1. Li2BrI in Cm, #8, (010) facet, 4.3 Å film: r2SCAN specific surface energy 0.2 J/m^2
2. Ga6Al2N7P in P3m1, #156, neutral gallium-site vacancy (V(Ga)) (site 4 of 6), 48-atom cell, from the pure elements: r2SCAN-L (remark: doubtful: it includes the strain energy of another functional's geometry) E_f 4.6 eV
3. AgIn2Ga9 in P4/mmm, #123, neutral gallium-site vacancy (V(Ga)) (site 2 of 4), 24-atom cell: HSE06 density of electronic states g(E) within roughly 0.4 eV on either side of the Fermi level 0.349 states/eV per atom
4. NbW in Cmmm, #65, (010) facet, 11.3 Å film: LDA+SOC vacuum work function 4.8 eV